Crystal & Symmetry & Case & Theory & Remark & Result \\
\hline
Ba2NiAg3Si2 & P3m1 & - & r²SCAN+SOC & - & near-Fermi-level density of states (DOS, window half-width ≈ 0.2 eV) 0.421 states/eV per atom \\
HfV2C2 & Immm & - & WC & - & near-Fermi-level density of states (DOS, window half-width ≈ 0.2 eV) 0.342 states/eV per atom \\
MnFeSi4 & P4/mmm & - & GGA-PBEsol & doubtful & near-Fermi-level density of states (DOS, window half-width ≈ 0.2 eV) 0.587 states/eV per atom; highest spin moment of any atom 0.278 Bohr magnetons \\
MgSc2Ge2 & P4/mbm & - & OFR2 & - & near-Fermi-level density of states (DOS, window half-width ≈ 0.2 eV) 0.302 states/eV per atom \\
CsCl-type RhAl & - & - & DFT-LDA & - & near-Fermi-level density of states (DOS, window half-width ≈ 0.2 eV) 0.308 states/eV per atom; average band velocity magnitude at E_F 5.262 10⁵ m/s \\
Co4Ni & Immm & +2% (100) biaxial strain, out-of-plane dimension fixed & GGA-PBEsol & - & near-Fermi-level density of states (DOS, window half-width ≈ 0.2 eV) 1.147 states/eV per atom; spin polarization near the Fermi level -73.59 %; highest spin moment of any atom 1.667 Bohr magnetons; mean biaxial stress (tension positive) 10.11 GPa \\
RbRuTe2 & C2/c & under 1.5 GPa pressure & LAK & - & near-Fermi-level density of states (DOS, window half-width ≈ 0.2 eV) 0.600 states/eV per atom \\
VAu & P4/mmm & -3% uniaxial strain along [001] & PBEsol+SOC & - & near-Fermi-level density of states (DOS, window half-width ≈ 0.2 eV) 1.380 states/eV per atom; average band velocity magnitude at E_F 3.091 10⁵ m/s \\
PbPd6Bi & P4/mmm & fixed TiPd6Bi cell & GGA-PBEsol & doubtful: the k-mesh, or the interpolation on it, may be too coarse & near-Fermi-level density of states (DOS, window half-width ≈ 0.2 eV) 0.391 states/eV per atom \\
ZrSeTe & P21/m & - & r²SCAN+rVV10 & - & near-Fermi-level density of states (DOS, window half-width ≈ 0.2 eV) 0.089 states/eV per atom \\
SbSeO & I4/mmm & fixed SbSO cell & r2SCAN meta-GGA & - & near-Fermi-level density of states (DOS, window half-width ≈ 0.2 eV) 0.102 states/eV per atom \\
GeSi4C4Sn & Cm & - & LAK & - & near-Fermi-level density of states (DOS, window half-width ≈ 0.2 eV) 0.057 states/eV per atom \\
ScTa6Nb2 & P-3m1 & -2% uniaxial strain along [11-20] & GGA-PBEsol & - & near-Fermi-level density of states (DOS, window half-width ≈ 0.2 eV) 1.226 states/eV per atom; strain energy 2.776 meV/atom; uniaxial tensile stress (negative in compression) -2.499 GPa \\
TiMo2SiN2 & P4mm & - & DFT-LDA & - & near-Fermi-level density of states (DOS, window half-width ≈ 0.2 eV) 0.899 states/eV per atom \\
BaMgF2 & R-3m & - & MS2 & - & near-Fermi-level density of states (DOS, window half-width ≈ 0.2 eV) 0.098 states/eV per atom \\
TiAl3-type TaPd3 & - & - & mBEEF & - & near-Fermi-level density of states (DOS, window half-width ≈ 0.2 eV) 0.333 states/eV per atom; average band velocity magnitude at E_F 5.587 10⁵ m/s \\